First-principles data

1. one P atom on defective freestanding ML h-BN (single V_N), the relaxed defect's two sides differ, and one is called the upper: RPBE-D3(0) on r2SCAN+rVV10 geometries (remark: r2SCAN+rVV10 missed the one such barrier measured; partly strain, at r2SCAN+rVV10's lattice constant) transition-state energy for permeation relative to the free atom -4.30 eV, energy relative to an adatom on the pristine sheet (at the transition state for passing through) -4.16 eV
2. Li single atom on free-standing 1L 1T-PtSe2 with one V_Pt: r2SCAN+rVV10 (remark: this method missed its lab check) transition-state energy for penetration relative to the free atom -1.99 eV, ETS for penetration vs. bulk Li -0.37 eV, energy change from an adatom on the pristine sheet to the transition state for crossing the sheet 0.10 eV
3. single Cu atom on freestanding monolayer 1H-MoS2 with a V_Mo defect: rev-vdW-DF2 on r2SCAN+rVV10 geometries (remark: the same calculation in r2SCAN+rVV10 missed its lab check; the saddle is unconfirmed) transition-state energy for penetration relative to the free atom -4.73 eV, energy change from an adatom on the pristine sheet to the transition state for crossing the sheet -3.37 eV
4. one Ga atom on free-standing monolayer 1T-ZrS2 with one S vacancy in the upper face: r2SCAN+rVV10 (remark: this method missed its lab check) transition-state energy for penetration relative to the free atom -0.21 eV, ETS for penetration vs. bulk Ga 2.82 eV, energy change from an adatom on the pristine sheet to the transition state for crossing the sheet 2.26 eV
5. one Fe atom on free-standing nanoporous graphene with a H-terminated one-ring pore (6 C atoms removed, 6 rim atoms each bonded to one H): RPBE on r2SCAN+rVV10 geometries (remark: the same calculation in r2SCAN+rVV10 missed its lab check; a lower path may be missing) transition-state energy for penetration relative to the free atom 0.68 eV, energy change from an adatom on the pristine sheet to the transition state for crossing the sheet 0.65 eV
6. one F atom on free-standing graphene with a six-atom hole (one ring) whose 6 rim atoms each carry one H: RPBE-D3(0) on r2SCAN+rVV10 geometries (remark: r2SCAN+rVV10 missed the one such barrier measured; the top is no saddle, but the path's highest minimum; partly strain, at r2SCAN+rVV10's lattice constant) transition-state energy for permeation relative to the free atom -2.70 eV, energy relative to ½ F2 (at the transition state for passing through) -1.73 eV
7. single Y atom on a freestanding hexagonal-phase SiO2 bilayer, pristine: HSE06+rVV10 on r2SCAN+rVV10 geometries (remark: the same calculation in r2SCAN+rVV10 missed its lab check; the path didn't fully converge) transition-state energy for penetration relative to the free atom 0.96 eV
8. W on free-standing pristine 1L 1H-WSe2 under +4% biaxial strain (tensile): rev-vdW-DF2 on r2SCAN+rVV10 geometries (remark: the same calculation in r2SCAN+rVV10 missed its lab check; the top is a crossing of two electronic states) transition-state energy for penetration relative to the free atom -1.50 eV
9. single Mo atom on Se-deficient freestanding monolayer 1H-WSe2, two neighbouring Se atoms removed from the top surface: r2SCAN+rVV10 (remark: this method missed its lab check; the top is a crossing of two electronic states) transition-state energy for penetration relative to the free atom -0.60 eV, ETS for penetration vs. bulk Mo 5.39 eV, energy change from an adatom on the pristine sheet to the transition state for crossing the sheet 0.12 eV
10. one Sr atom on a free-standing trigonal-prismatic (1H) MoS2 monolayer missing one S atom from its upper face: HSE06+rVV10 on r2SCAN+rVV10 geometries (remark: the same calculation in r2SCAN+rVV10 missed its lab check; an electronic state is unsure) transition-state energy for penetration relative to the free atom 4.27 eV, energy change from an adatom on the pristine sheet to the transition state for crossing the sheet 5.91 eV
11. single Ru atom on suspended single-layer GaS with one V_S in the top face: RPBE on r2SCAN+rVV10 geometries (remark: the same calculation in r2SCAN+rVV10 missed its lab check; the highest hop lies on one face, not in the crossing) transition-state energy for penetration relative to the free atom -1.19 eV, energy change from an adatom on the pristine sheet to the transition state for crossing the sheet -0.01 eV
12. single K atom on Se-deficient freestanding monolayer 1T-HfSe2, one Se atom removed from the top surface: HSE06+rVV10 on r2SCAN+rVV10 geometries (remark: the same calculation in r2SCAN+rVV10 missed its lab check; may not be converged) transition-state energy for penetration relative to the free atom 2.69 eV, energy change from an adatom on the pristine sheet to the transition state for crossing the sheet 5.25 eV
13. isolated Re atom on a suspended pristine 1H-MoS2 monolayer: rev-vdW-DF2 on r2SCAN+rVV10 geometries (remark: the same calculation in r2SCAN+rVV10 missed its lab check; the top is a crossing of two electronic states; a second code binds it more weakly) transition-state energy for penetration relative to the free atom -0.32 eV
14. one Ca atom on a free-standing trigonal-prismatic (1H) MoS2 monolayer missing one S atom from its upper face: RPBE on r2SCAN+rVV10 geometries (remark: the same calculation in r2SCAN+rVV10 missed its lab check; an electronic state is unsure) transition-state energy for penetration relative to the free atom 4.13 eV, energy change from an adatom on the pristine sheet to the transition state for crossing the sheet 4.88 eV
15. one Cu atom on free-standing monolayer 1H-WS2 with two neighbouring empty S columns: RPBE on r2SCAN+rVV10 geometries (remark: the same calculation in r2SCAN+rVV10 missed its lab check) transition-state energy for penetration relative to the free atom 0.02 eV, energy change from an adatom on the pristine sheet to the transition state for crossing the sheet 0.56 eV
16. one Re atom on an ideal, vacancy-free GaS ML membrane (freestanding): r2SCAN+rVV10 (remark: this method missed its lab check; may not be converged; a second code binds it more weakly; the highest hop lies on one face, not in the crossing) transition-state energy for penetration relative to the free atom -0.28 eV
17. one Fe atom on a free-standing pristine PtSe2 monolayer with the octahedral 1T structure: r2SCAN+rVV10 (remark: this method missed its lab check; may not be converged) transition-state energy for penetration relative to the free atom -2.05 eV, ETS for penetration vs. bulk Fe 2.84 eV
18. one Cs atom on a free-standing pristine PtSe2 monolayer with the octahedral 1T structure: RPBE on r2SCAN+rVV10 geometries (remark: the same calculation in r2SCAN+rVV10 missed its lab check; may not be converged) transition-state energy for penetration relative to the free atom 4.09 eV
19. isolated W atom on a suspended pristine 1H-WS2 monolayer: r2SCAN+rVV10 (remark: this method missed its lab check) transition-state energy for penetration relative to the free atom 0.85 eV, ETS for penetration vs. bulk W 9.21 eV
20. one Nb adatom on free-standing monolayer h-BN with a tetravacancy (one N and its three neighbours removed) with O substituted at all 6 rim sites: RPBE on r2SCAN+rVV10 geometries (remark: the same calculation in r2SCAN+rVV10 missed its lab check; the top is a crossing of two electronic states) transition-state energy for penetration relative to the free atom 0.42 eV, energy change from an adatom on the pristine sheet to the transition state for crossing the sheet 0.88 eV
21. Mo adatom on a free-standing 1H-MoS2 monolayer with a single top-side S vacancy, biaxially stretched by 4%: HSE06+rVV10 on r2SCAN+rVV10 geometries (remark: the same calculation in r2SCAN+rVV10 missed its lab check; the top is a crossing of two electronic states; a lower path may be missing) transition-state energy for penetration relative to the free atom -2.81 eV, energy change from an adatom on the pristine sheet to the transition state for crossing the sheet -0.91 eV
22. one Sb atom on free-standing monolayer 1H-MoS2 with O in place of both S atoms of one column: rev-vdW-DF2 on r2SCAN+rVV10 geometries (remark: the same calculation in r2SCAN+rVV10 missed its lab check; the saddle is unconfirmed) transition-state energy for penetration relative to the free atom 5.44 eV, energy change from an adatom on the pristine sheet to the transition state for crossing the sheet 5.94 eV
23. Sn adatom on free-standing graphene with a divacancy: rev-vdW-DF2 on r2SCAN+rVV10 geometries (remark: the same calculation in r2SCAN+rVV10 missed its lab check; the highest hop lies on one face, not in the crossing) transition-state energy for penetration relative to the free atom -1.81 eV, energy change from an adatom on the pristine sheet to the transition state for crossing the sheet -1.34 eV
24. single Ti atom on suspended single-layer InSe with one V_Se in the top face: r2SCAN+rVV10 (remark: this method missed its lab check) transition-state energy for penetration relative to the free atom -2.80 eV, ETS for penetration vs. bulk Ti 2.07 eV, energy change from an adatom on the pristine sheet to the transition state for crossing the sheet -1.20 eV